DFT results

* Fe3Co2Pt3Ni4 (Pm, No. 6), neutral vacancy on the Pt sublattice (V_Pt) (next to 3 Co, 4 Fe, 1 Ni and 4 Pt), 24-atom cell, from the pure elements: MACE-MPA-0 (machine-learned potential) formation energy 1.83 eV
* Pt2Ni6Ge3Si5 (Pm, No. 6), neutral vacancy on the Ni sublattice (V_Ni) (site 4 of 6), 32-atom cell, from the pure elements: DFT-PBEsol formation energy 1.90 eV
* ZrRu2Si2 (I4/mmm, No. 139), neutral Si-on-Zr antisite defect (Si_Zr), 25-atom cell, from the pure elements: MACE-MPA-0 (machine-learned potential) formation energy 3.43 eV
* CaMg2Cu2 (C2/m, No. 12), neutral Mg-on-Cu antisite defect (Mg_Cu), 45-atom cell, from the pure elements: DFT-PBEsol formation energy 0.69 eV
* Hf4ZnC2Sb (P-6m2, No. 187), neutral vacancy on the Hf sublattice (V_Hf) (site 1 of 2), 32-atom cell, from the pure elements: SG4 (remark: doubtful: it includes the strain energy of another functional's geometry) formation energy 4.17 eV
* Pt5Zn6 (Immm, No. 71), neutral vacancy on the Zn sublattice (V_Zn) (13-fold site), 33-atom cell, Zn-rich: DFT-HSE06 (remark: doubtful: it includes the strain energy of another functional's geometry) formation energy 1.88 eV
* InGa2Al3Sb6 (Pm, No. 6), neutral Ga-on-Al antisite defect (Ga_Al) (site 3 of 3), 48-atom cell, from the pure elements: DFT-r2SCAN formation energy 0.11 eV
* Mo7Ag (P4/mmm, No. 123), neutral interstitial C atom (C_i), 32-atom cell, Mo-rich: SevenNet-0 (machine-learned potential) formation energy 0.07 eV
* Ge3BiGaTe6 (Cm, No. 8), neutral interstitial Cu atom (Cu_i), 33-atom cell, from the pure elements: DFT-HSE06 (remark: doubtful: it includes the strain energy of another functional's geometry) formation energy 0.26 eV
* Ga3BN3P (P3m1, No. 156), neutral vacancy on the Ga sublattice (V_Ga) (site 1 of 3), 32-atom cell, from the pure elements: AM05 (remark: doubtful: it includes the strain energy of another functional's geometry) formation energy 5.89 eV
* Fe3Ni4Ga (I4/mmm), neutral Ni-on-Ga antisite, 32-atom cell, from the pure elements: DFT-PBEsol formation energy 0.57 eV
* ScNi2Si (P63/mmc, No. 194), neutral Si-on-Ni antisite defect (Si_Ni), 32-atom cell, from the pure elements: DFT-r2SCAN formation energy 0.37 eV
* Sr3Pt8Zn (Cm, No. 8), neutral vacancy on the Pt sublattice (V_Pt) (site 1 of 4), 36-atom cell, from the pure elements: PET-OMat-S (machine-learned potential) formation energy 1.33 eV
* RbScHgBr6 (P312), neutral H interstitial, 27-atom cell, from the pure elements: DFT (LDA) (remark: doubtful: it includes the strain energy of another functional's geometry) formation energy 1.40 eV
* Ga3Al2N4P (Cm), neutral Al-on-Ga antisite (site 1 of 3), 30-atom cell, from the pure elements: DFT-PBEsol formation energy -1.34 eV
* LiCa2RuO6 (P21/c), neutral Ca vacancy, 40-atom cell, from the pure elements: MACE-MPA-0 (machine-learned potential) formation energy 8.03 eV
* CaIr2SiGe (P4/nmm, No. 129), neutral Ir-on-Ge antisite defect (Ir_Ge), 30-atom cell, from the pure elements: SG4 (remark: doubtful: it includes the strain energy of another functional's geometry) formation energy 1.32 eV
* InAu2Sb (Pm, No. 6), neutral In-on-Au antisite defect (In_Au) (next to 2 Au, 2 In and 4 Sb), 32-atom cell, from the pure elements: DFT-HSE06 (remark: doubtful: it includes the strain energy of another functional's geometry) formation energy 0.11 eV
* PtPd3Ga4 (R3), neutral Pd-on-Pt antisite, 32-atom cell, from the pure elements: DFT-r2SCAN formation energy 0.11 eV
* HfRu3C (Pm-3m), neutral Ru vacancy, 40-atom cell, from the pure elements: DFT-r2SCAN formation energy 1.86 eV
* InGa3Al4Se8 (P3m1, No. 156), neutral Ga-on-Se antisite defect (Ga_Se) (site 5 of 8), 48-atom cell, from the pure elements: DFT (LDA) (remark: doubtful: it includes the strain energy of another functional's geometry) formation energy 2.85 eV
* HfZr2NbZn8 (Cm), neutral Zn vacancy (site 3 of 4), 36-atom cell, from the pure elements: DFT-HSE06 (remark: doubtful: it includes the strain energy of another functional's geometry) formation energy 2.05 eV
* Y2PtGa8 (P4/mmm, No. 123), neutral interstitial C atom (C_i), 44-atom cell, from the pure elements: DFT-r2SCAN (remark: doubtful) formation energy 1.55 eV
* MnFe2Al (F-43m, No. 216), neutral vacancy on the Fe sublattice (V_Fe) (next to 4 Fe and 4 Mn), 32-atom cell, from the pure elements: DFT-HSE06 (remark: doubtful: it includes the strain energy of another functional's geometry) formation energy -1.58 eV
* FeCoAl (P3m1, No. 156), neutral vacancy on the Co sublattice (V_Co) (14-fold site), 36-atom cell, from the pure elements: DFT-PBEsol formation energy 1.59 eV
* MgV2ZrO6 (R3, No. 146), neutral vacancy on the O sublattice (v_O) (site 2 of 2), 40-atom cell, from the pure elements: r2SCAN+rVV10 formation energy 6.16 eV
* Cd6STe5 (P3m1, No. 156), neutral interstitial F atom (F_i), 36-atom cell, from the pure elements: TM (remark: doubtful: it includes the strain energy of another functional's geometry) formation energy -2.22 eV
* Ti8N4O (P-4m2), neutral N vacancy (site 1 of 3), 26-atom cell, from the pure elements: DFT-PBEsol formation energy 3.80 eV
* BaAg2CuF8 (I-4, No. 82), neutral Cu self-interstitial (Cu_i), 24-atom cell, from the pure elements: DFT-PBEsol (remark: doubtful: the cell, or its vacuum, may be too small for this result) formation energy -1.04 eV
* TiTaAlN (P-6m2, No. 187), neutral vacancy on the N sublattice (V_N), 32-atom cell, from the pure elements: DFT-r2SCAN (remark: doubtful) formation energy 3.23 eV
* TiNbMo6 (Amm2, No. 38), neutral Ti-on-Mo antisite defect (Ti_Mo) (site 4 of 4), 32-atom cell, from the pure elements: r2SCAN+SOC (remark: doubtful: it includes the strain energy of another functional's geometry) formation energy 0.02 eV
* Hf6NiSe2 (P31m, No. 157), neutral interstitial H atom (H_i), 27-atom cell, from the pure elements: PET-OMat-S (machine-learned potential) formation energy -0.30 eV